r2SCAN+rVV10 run on orthorhombic GaKSnTe3 (space group #63) finished: centroid of the occupied Sn 5s PDOS (E_F = 0) = -5.99 eV, Sn 5p orbital occupancy per atom = 1.9, Te 5s orbital occupancy per atom = 1.7, centroid of the occupied Te 5s PDOS (E_F = 0) = -11.33 eV, Te 5p orbital occupancy per atom = 4.5, centroid of the occupied Te 5p PDOS (E_F = 0) = -2.78 eV
DFT (r2SCAN) run on tetragonal Ba2Ga4Pt3Zn (space group #115) finished: product of resistivity and electron mean free path along the least favourable axis = 35.9 ×10⁻¹⁶ Ω m²
DFT (r2SCAN) run on BaMgSi (space group Pnma) finished: electron effective mass m_e* along the b direction = 0.44 mₑ, m_e* along a = 0.71 mₑ, m_e* along c = 0.79 mₑ
DFT (r2SCAN) run on tetragonal Hf2MgNb (space group #123) finished: λ_dip (reflectance) = 430 nm, reflectance R(λ_dip) = 46 %
DFT (r2SCAN) run on monoclinic Ir2MgRh3 (space group #12) finished: V/N = 14.2 A^3/atom
r2SCAN+rVV10 run on monoclinic Ba2S6UY (space group #14) finished: V/N = 27.2 A^3/atom
r2SCAN+rVV10 shifted to the HSE06 gap run on monoclinic C5H12GaN (space group #14) finished: zero-frequency electronic refractive index = 1.63, high-frequency relative permittivity = 2.67, index of refraction n for 589 nm light = 1.65, long-wavelength Δn = 0.016, birefringence at a wavelength of 589 nm = 0.018, constringence = 50
DFT (r2SCAN) run on K4Na2TeO6 (space group P21/c) finished: formation enthalpy = -1.60 eV per atom